Computed values

When a substitutional selenium impurity at the carbon site in 4H-silicon carbide (at a hexagonal (h) C lattice site, total spin moment 1 μB in the +1 charge state and 0 μB in the 0 charge state) is calculated with r2SCAN meta-GGA (remark: such values missed their lab check), the luminescence band width at 0 K for capture of a hole by the defect with charge 0 is 0.46 eV.
We ran HSE06 hybrid DFT on a vacancy of O in α-Al2O3 [R-3c] (net spin 1 μB at charge +1 and 0 μB at charge 0) (remark: such values missed their lab check) and found that its free-to-bound emission linewidth at 0 K (electron capture in charge state +1) is 0.76 eV and its luminescence band width at 0 K for capture of a hole by the defect with charge 0 is 0.79 eV.
We ran r2SCAN meta-GGA on a substitutional rhenium impurity at the silicon site in β-silicon nitride [P6_3/m] (total magnetic moment 1 μB for q = -2 and 0 μB for q = -3) (remark: one charge is never the lowest (negative U); such values missed their lab check) and found that its free-to-bound emission linewidth at 0 K (electron capture in charge state -2) is 0.51 eV and its luminescence band width at 0 K for capture of a hole by the defect with charge -3 is 0.51 eV.
We ran HISS on a substitutional molybdenum impurity at the hafnium site in monoclinic hafnium oxide [P2_1/c] (total magnetic moment 0 μB for q = +2 and 1 μB for q = +1) (remark: such values missed their lab check) and found that its free-to-bound emission linewidth at 0 K (electron capture in charge state +2) is 0.58 eV.
When a substitutional manganese atom in silicon (Si) (total magnetic moment 3 μB for q = 0 and 4 μB for q = -1) is calculated with HISS (remark: may be a broken-symmetry spin state; such values missed their lab check), the luminescence band width at 0 K for capture of a hole by the defect with charge -1 is 0.08 eV.
We ran HISS on interstitial carbon in quartz (silica) [P3_221] (total magnetic moment 1 μB for q = -1 and 0 μB for q = -2) (remark: such values missed their lab check) and found that its luminescence band width at 0 K for capture of a hole by the defect with charge -2 is 0.73 eV.
We ran HSE06 hybrid DFT on N on O's site in beta-Ga2O3 [C2/m] (on the O site with 3 Ga neighbours at a mean 1.91 Å, net spin 0 μB at charge +3 and 1 μB at charge +2, in a metastable form at charge +3) (remark: one charge is never the lowest (negative U); a lower electronic state was found; such values missed their lab check) and found that its free-to-bound emission linewidth at 0 K (electron capture in charge state +3) is 0.60 eV.
We ran r2SCAN meta-GGA on an oxygen vacancy defect in monoclinic zirconia (O site with Zr coordination number 4 and average bond distance 2.21 Å, supercell moment 1 μB for charge +1, 0 μB for charge 0, metastable atomic arrangement for charge +1) (remark: the host also self-traps holes; such values missed their lab check) and found that its luminescence band width at 0 K for capture of a hole by the defect with charge 0 is 0.49 eV.
When interstitial C in wurtzite AlN [P63mc] (net spin 2 μB at charge 0 and 1 μB at charge -1, in a metastable form at charge 0) is calculated with HSE06 hybrid DFT (remark: the spin is unsure; such values missed their lab check), the free-to-bound emission linewidth at 0 K (electron capture in charge state 0) is 0.59 eV and the luminescence band width at 0 K for capture of a hole by the defect with charge -1 is 0.57 eV.
We ran HISS on N on Ga's site in wurtzite GaN [P63mc] (net spin 1 μB at charge -1 and 2 μB at charge -2) (remark: the spin is unsure; such values missed their lab check) and found that its luminescence band width at 0 K for capture of a hole by the defect with charge -2 is 0.52 eV.